Computed values

pristine TiN(100), reaction Ru(EtCp)(NC4H4) → C11H12NRu* + H* (by C-H scission, on the surface's metal atoms; Ru(EtCp)(NC4H4) = (ethylcyclopentadienyl)(pyrrolyl)ruthenium), 1.16 nm² surface unit cell; r2SCAN+rVV10 (remark: this method missed its lab check on barriers; a structure isn't fully relaxed); energy of the transition state with respect to the separated reactants -0.53 eV; largest barrier from a minimum on the path itself 2.11 eV
amorphous HfO2 with 6.7 OH per nm², reaction [C6H6N]* + ZrCl4 → Cl* + [C6H6N]ZrCl3 at a full inhibitor layer of aniline (bound by aniline + OH* → C6H6N* + H2O; 4.2 per nm²), less one molecule per cell,, 1.19 nm² cell; HSE06-D3(BJ)//r2SCAN+rVV10 (remark: not checked against measurements; from a constrained structure, not a true saddle; one patch of a glass that a learned potential made; the constraint may raise the top; the products lie above the transition state); energy of the transition state with respect to the separated reactants -0.36 eV